When an O atom (bonded to 3 Ga; 2.81 Å from the defect) at an O vacancy (charge 0; the missing O was bonded to 3 Ga; nearest metals Ga at 1.4 Å, Ga at 1.5 Å, Ga at 2.3 Å, Ga at 3.2 Å and Ga at 3.6 Å) in amorphous Ga2O3 (a-Ga2O3) is calculated with r2SCAN (remark: not checked against measurements; a learned potential made the glass; with the core hole its sign may differ), the initial-state O 1s core-level binding energy shift relative to the O average in the defect-free film is -0.21 eV and the initial-state O 1s core-level binding energy shift relative to the same atom in the defect-free structure is -0.03 eV. We ran r²SCAN on r²SCAN+rVV10 geometries on the reaction Si-O + HF → Si-F + H-O of one molecule with one Si-O bond in fluorine-doped silicate glass (SiOF) with 7 at% F (Si36F8O68 supercell) (via the lowest-energy TS located among the bonds studied) (remark: barely checked against measurements; the glass is a bond-switching model; probably about 0.2 eV too low, to judge by coupled cluster on molecules; the attacked bond doesn't fully break) and found that its activation energy relative to the molecule's lowest-energy state next to the bond is 1.01 eV. When a vacancy of Al next to interstitial H in alpha-Al2O3 [R-3c] (charge -2, C1 symmetry, local vibrational mode: the 3rd highest of 3, a bend or wag of H across its bond to O) is calculated with HSE06 at r²SCAN's lattice, the vibrational frequency in the harmonic approximation is 932 cm⁻¹. When gas-phase dissociative attachment (e + MoF2(OH) → OH + MoF2⁻) is calculated with PBE0-D3(BJ)//ωB97X-D3(BJ) (remark: not checked against measurements; a ground state's spin is unsure), the minimum energy thermochemically required for the reaction at 0 K is 2.96 eV. We ran harmonic transition-state theory on RPBE//rev-vdW-DF2 on the reaction Al(CH3)3* + CuI* → Al(CH3)3I* + Cu* on the Al-terminated θ-CuAl2(001) surface (remark: only an estimate, as no saddle converged; further bonds break past the saddle) and found that its log10 k_fwd (s⁻¹ per site, unit coverages) at 200 °C is 2.0, its log10 k_fwd (s⁻¹ per site, unit coverages) at 300 °C is 3.7 and its log10 k_fwd (s⁻¹ per site, unit coverages) at 400 °C is 4.8. When the reaction AlHMe2 → AlMe2* + H* (AlHMe2 = hydridodimethylaluminium) on clean Cu(111) surface (0.88 nm² periodic slab model) is calculated with rev-vdW-DF2//r²SCAN+rVV10 (remark: not checked against measurements), the ΔEr for forming the adsorbed products from the non-interacting reactants is -1.48 eV. When the removal of one surface atom as H2O(g) on rearranged F-bearing amorphous SiO2 surface at an adsorbed HF coverage of 4.1 nm⁻² (in-plane supercell area: 1.45 nm2) is calculated with HSE06//r²SCAN+rVV10 (remark: not checked against measurements; a rebuilt layer, which a real surface needn't reach; an upper bound; one patch of a glass that a learned potential made), the energy cost of removal at the easiest site found, with any ligands abstracted from the surface is 0.52 eV. We ran PBEsol on r²SCAN+rVV10 geometries on a slab model of the tetragonal Hf0.5Zr0.5O2 (101) surface (P42/nmc, free-standing, 5 cation layers) (indexed with a = 3.6 Å, b = 3.6 Å, c = 5.2 Å, Hf and Zr on alternating planes, each surface with 1 × (2 Cl in place of one O) per 45 Å²) (remark: not checked against measurements) and found that its E_surf (mean of both faces, relative to the crystal and free HCl and H2O at 0 K) is 0.50 J/m², its E − E_ref (ref.: bulk monoclinic P21/c with isolated HCl and H2O at 0 K) is 248.3 meV per cation, its energy of the parent bulk crystal relative to the bulk monoclinic (P21/c) phase is 106.6 meV per cation, its E(products) − E(reactants) per O replaced by 2 Cl when the clean slab reacts with HCl and liberates H2O is -2.008 eV and its absolute vacuum-level difference between the two surfaces is 0.01 eV. We ran PBEsol + Landauer transport on the W-terminated WC-type WC(0001) / bcc Mo(110) junction (stacking listed from the bottom, 14:15 coincidence supercell, up to 1.1% strain, close-packed rows aligned) (remark: the same calculation in r2SCAN missed its lab check on sharp joins of pure metals; an idealized interface) and found that its AR is 5.13 fΩ m², its average interface reflection coefficient for electrons coming from the WC below is 44.5 %, its ⟨R⟩ for electrons impinging from the top Mo lead is 89.2 % and its area-normalised Landauer conductance, G/A is 0.1303 ×10¹⁵ S/m². We ran PBEsol on lanthanum and vanadium co-doped tetragonal-phase ZrO2 (P42/nmc), at 6.25% and 6.25% of cation sites, respectively (fully relaxed Zr28La2V2O64 supercell, one special quasi-random structure) (remark: the same calculation in r2SCAN+rVV10 missed its lab check) and found that its tr(ε^S)/3 (static, relative) is 41.1, its ε_min^S (static, smallest principal value) is 26.5, its ε2^S (static, ε1^S ≤ ε2^S ≤ ε3^S, principal values) is 46.7 and its largest principal static dielectric constant at fixed strain is 50.0. When Si diffusing by the vacancy mechanism in TiN (titanium nitride) [Fm-3m] (N-site species + V_N pair, chemical-potential range cut off by elemental precipitation or spontaneous vacancies, stability against other compounds not imposed) is calculated with RPBE on r²SCAN geometries (remark: the same calculation in r2SCAN missed its lab check; diffusion in real samples may be far faster), the Ea for diffusion, equilibrium cv, Ti-rich is 2.33 eV and the Ea for diffusion, equilibrium cv, N-rich is 4.09 eV. When gaseous TeMe(NHMe) (name: methyl(methylamido)tellurium) is calculated with ωB97M-V without VV10//ωB97X-D3(BJ), the net dipole moment is 1.78 D. We ran LC-ωPBE-D3(BJ)/SMD//B3LYP-D4 on the wet-etch step in which aqueous H3PO4 breaks the Si-H bond of Si(OSiH3)3-H (cluster model for native oxide on silicon) (extra explicit waters: 3, etchant: 1 M, mechanism: associative) (remark: this method missed its lab check; in ωB97M-V/SMD it lies below a neighboring minimum, so is no barrier from that side) and found that its G_rel of the Si–O bond-forming, H-transfer transition state TS1 (25 °C, zero at separated reactants) is 62.7 kJ/mol. When off-center F on the Ni site in NiSi2 (nickel silicide) [Fm-3m] is calculated with r2SCAN (remark: not checked against measurements; the real crystal may never be dilute in its defects), the defect formation energy relative to the lowest-energy F site at the Ni-rich limit where a native defect becomes spontaneous is 1.60 eV, the defect formation energy relative to the lowest-energy F site at the Si-rich limit where a native defect becomes spontaneous is 0.00 eV and the E_f − E_f,min for F sites at mid-range chemical potentials is 0.48 eV. When solid Sr(C9H23N3)(C2H12B2N)2 (C9H23N3 has SMILES CN(C)CCN(C)CCN(C)C, C2H12B2N has SMILES [BH3-][N+]([BH3-])(C)C) (molecular solid in P21/c, primitive cell of 4 formula units, assumed to pack like the corresponding barium compound) is calculated with rev-vdW-DF2, the crystal density is 1.108 g/cm^3 and the lattice constant along the unique axis is 18.173 Å. We ran r²SCAN-D4/SMD//B3LYP-D4 on the reaction H2O2 + Ti(OH)3(NHTi(OH)3) → Ti(OH)3(OOH) + Ti(OH)3(NH2) in aqueous solution (1 M undissociated species in pure water, implicit solvent only) (remark: checked against only a few measurements) and found that its ΔG of reaction (25 °C) is -86.7 kJ/mol.